DFT results

chlorine-terminated Ge(111) surface, reaction PH3(g) + Cl* → PH2* + HCl(g) (exchange with a surface group; the two bonds swap partners) at a surface Ge atom, 1.25 nm² cell
functional: RPBE//r2SCAN+rVV10
remark: not checked against measurements
adsorption energy of the reactant before it reacts (negative values mean binding): 0.06 eV
energy of the separated products relative to the separated reactants: 0.25 eV
energy change from separated reactants to products still adsorbed on the surface: 0.27 eV
desorption energy of the gaseous product: -0.02 eV

α-cristobalite SiO2(101) with 4.9 single silanols per nm², reaction O-SiMe3* + NH3 → O-H* + SiMe3(NH2) (inhibitor's displacement; following O-H* + SiMe3(NMe2) → O-SiMe3* + HNMe2; the grafted Si is bonded to one O of the surface), 1.63 nm² cell
functional: ωB97M-V//r2SCAN+rVV10 with a CCSD(T) cluster correction
remark: not checked against measurements
adsorption energy of the reactant before it reacts (negative values mean binding): -0.65 eV
energy of the separated products relative to the separated reactants: 1.10 eV
energy change from separated reactants to products still adsorbed on the surface: 0.29 eV
desorption energy of the gaseous product: 0.81 eV

fluorinated α-Al2O3(0001), with 10.2 F per nm², ligand transfer F* + AlCl(CH3)2 → Cl* + AlF(CH3)2, which hands Cl to a top Al atom (originally bonded to 2 O and 2 F), 1.37 nm² cell
functional: RPBE//r2SCAN+rVV10
remark: not checked against measurements; the starting site has a lower form
ΔE_ads before reaction (negative if bound): -0.76 eV
ΔE (separated reactants → separated products): 0.04 eV
reaction energy with products still adsorbed, relative to the separated reactants: -0.78 eV
product desorption energy: 0.82 eV

Si(111), with one OH on each top Si atom, reaction O-H* + SiMe3(NMe2) → O-SiMe3* + HNMe2 (first ligand exchange), 1.15 nm² cell
functional: r2SCAN+rVV10
remark: not checked against measurements
adsorption energy of the reactant before it reacts (negative values mean binding): -0.75 eV
energy of the separated products relative to the separated reactants: -0.86 eV
energy change from separated reactants to products still adsorbed on the surface: -1.27 eV
desorption energy of the gaseous product: 0.41 eV

otherwise H-terminated Si(110), reaction GeH4(g) → GeH3* + H* (dissociative adsorption) at two bonded surface atoms (bare Ge and bare Ge), 1.25 nm² cell
functional: rev-vdW-DF2//r2SCAN+rVV10
remark: not checked against measurements
adsorption energy of the reactant before it reacts (negative values mean binding): -0.30 eV
product energy referenced to the separated reactants: -1.55 eV

amorphous HfO2 with 6.7 F per nm², ligand transfer F* + NbCl5 → Cl* + NbFCl4, which hands Cl to a top Hf atom (originally bonded to 5 F and 1 O), 1.19 nm² cell
functional: ωB97M-V//r2SCAN+rVV10
remark: not checked against measurements; one patch of a glass that a learned potential made; the surface is metastable, as it has a lower form
ΔE_ads before reaction (negative if bound): -1.66 eV
reaction energy with products still adsorbed, relative to the separated reactants: -0.98 eV

H-capped In0.5Ga0.5P(001)-2×2, reaction AsH3(g) + H* → AsH2* + H2(g) (exchange with a surface group; the molecule's H atom bonds to the surface group's H atom, and the rest of the molecule stays on the surface) at a surface P atom, one H on each dimer, 1.28 nm² cell
functional: HSE06-D3(BJ)//r2SCAN+rVV10
remark: not checked against measurements; one random arrangement of the alloy
adsorption energy of the reactant before it reacts (negative values mean binding): -0.47 eV
energy of the separated products relative to the separated reactants: 0.34 eV
energy change from separated reactants to products still adsorbed on the surface: 0.27 eV
desorption energy of the gaseous product: 0.07 eV

m-ZrO2(001) surface hydroxylated with 7.5 bridge-bonded OH per nm², reaction O-Hf(NMe2)3* + H2O → O-Hf(NMe2)2(OH)* + HNMe2 (co-reactant's ligand exchange; following O-H* + Hf(NMe2)4 → O-Hf(NMe2)3* + HNMe2; the grafted Hf is bonded to two O and one OH of the surface), 1.07 nm² cell
functional: rev-vdW-DF2//r2SCAN+rVV10
remark: not checked against measurements
adsorption energy of the reactant before it reacts (negative values mean binding): -0.81 eV
energy of the separated products relative to the separated reactants: -0.30 eV
overall reaction energy at the best site found, separated reactants to separated products: -0.95 eV
energy change from separated reactants to products still adsorbed on the surface: -0.96 eV
desorption energy of the gaseous product: 0.67 eV

H-covered 4H-SiC(0001), reaction SiHCl(g) + H* → SiH2Cl* (insertion in a surface bond) at a surface Si atom, 0.98 nm² cell
functional: HSE06-D3(BJ)//r2SCAN+rVV10
remark: not checked against measurements
adsorption energy of the reactant before it reacts (negative values mean binding): -0.63 eV
product energy referenced to the separated reactants: -2.21 eV

H-passivated Si(001)-2×1, except at the reaction site, with a single subsurface Ga atom just below that site, reaction SiHCl3(g) → SiHCl2* + Cl* (dissociative adsorption) at the two atoms of one dimer (bare Si and bare Si), 2.36 nm² cell
functional: rev-vdW-DF2//r2SCAN+rVV10
remark: not checked against measurements
adsorption energy of the reactant before it reacts (negative values mean binding): -0.37 eV
product energy referenced to the separated reactants: -1.71 eV

bare (110) surface of rutile TiO2, ligand transfer O* + NbF5 → O-NbF4* + F*, which hands F to a top Ti atom (originally bonded to 5 O), 1.15 nm² cell
functional: rev-vdW-DF2//r2SCAN+rVV10
remark: not checked against measurements; sensitive to the slab's thickness
ΔE_ads before reaction (negative if bound): -1.54 eV
energy of reaction, separated reactants to product: -1.67 eV
reaction energy ΔE = E(product) − E(separated reactants), most favorable site found: -2.34 eV

H/InN(0001), with the reaction site excluded from the H coverage, reaction H2(g) + CH3* → H* + CH4(g) (exchange with a surface group; the molecule's H atom bonds to the surface group's C atom, and the rest of the molecule stays on the surface) at a surface In atom, H on three top atoms in four, a neighbouring In bears H, 1.30 nm² cell
functional: r2SCAN+rVV10
remark: not checked against measurements
adsorption energy of the reactant before it reacts (negative values mean binding): -0.18 eV
energy of the separated products relative to the separated reactants: -0.26 eV
energy change from separated reactants to products still adsorbed on the surface: -0.63 eV
desorption energy of the gaseous product: 0.37 eV

amorphous HfOF2, ligand transfer F* + AlCl(CH3)2 → CH3* + AlFCl(CH3), which hands CH3 to a top Hf atom (originally bonded to 6 F), 1.39 nm² cell
functional: RPBE//r2SCAN+rVV10
remark: not checked against measurements; one site of one small amorphous model
ΔE_ads before reaction (negative if bound): -0.46 eV
ΔE (separated reactants → separated products): 0.50 eV
reaction energy with products still adsorbed, relative to the separated reactants: -0.62 eV
product desorption energy: 1.12 eV

β-Si3N4(0001) bearing 6.0 NH2 groups and 6.0 NH groups per nm², reaction N-H* + SiH2Cl2 → N-SiH2Cl* + HCl (first ligand exchange), 1.50 nm² cell
functional: ωB97M-V//r2SCAN+rVV10
remark: not checked against measurements
adsorption energy of the reactant before it reacts (negative values mean binding): -0.54 eV
energy of the separated products relative to the separated reactants: 0.01 eV
overall reaction energy at the best site found, separated reactants to separated products: -0.08 eV
energy change from separated reactants to products still adsorbed on the surface: -0.63 eV
desorption energy of the gaseous product: 0.63 eV

hydroxyl-terminated hexagonal La2O3(0001) with a surface OH density of 10.0 nm⁻², reaction O-H* + AlMe2(OiPr) → O-AlMe(OiPr)* + CH4 (first ligand exchange), 1.20 nm² cell
functional: HSE06-D3(BJ)//r2SCAN+rVV10
remark: not checked against measurements
adsorption energy of the reactant before it reacts (negative values mean binding): -3.14 eV
energy of the separated products relative to the separated reactants: -3.72 eV
overall reaction energy at the best site found, separated reactants to separated products: -3.95 eV
energy change from separated reactants to products still adsorbed on the surface: -3.99 eV
desorption energy of the gaseous product: 0.27 eV

α-AlF3(01-12) at its sixfold-coordinated site, ligand transfer F* + AlCl(CH3)2 → CH3* + AlFCl(CH3), which hands CH3 to a top Al atom (originally bonded to 6 F), 1.92 nm² cell
functional: RPBE//r2SCAN+rVV10
remark: not checked against measurements
ΔE_ads before reaction (negative if bound): -1.01 eV
ΔE (separated reactants → separated products): 0.16 eV
reaction energy with products still adsorbed, relative to the separated reactants: -1.36 eV
product desorption energy: 1.53 eV